Calculations on YB2C2 (P4/mbm, #127) (r²SCAN geometry) with r2SCAN + Boltzmann transport with a constant mean free path (remark: this method missed its lab check) yield a Hall carrier density at 295 K from the absolute value of the average Hall coefficient of 2.38 ×10²² cm⁻³ and a Hall mobility μH at 295 K per nanometer of mean free path of 1.77 cm²/Vs.